Simulation summary

Calculations on a Zn atom (bonded to 4 O; 2.01 Å from the defect) at an O vacancy (charge +2; the missing O was bonded to 2 Ga and 1 Zn; nearest metals Ga at 1.8 Å, Zn at 2.0 Å, Ga at 2.1 Å, Ga at 3.3 Å and Ga at 3.7 Å) in a-InGaZnO4 at a low density of 5.53 g/cm³ with HSE06 on r2SCAN geometries (remark: such values missed their lab check; a learned potential made the glass; the sign means little, as η is near 1) yield a ⁶⁷Zn NQCC (C_Q) of 20.5 MHz.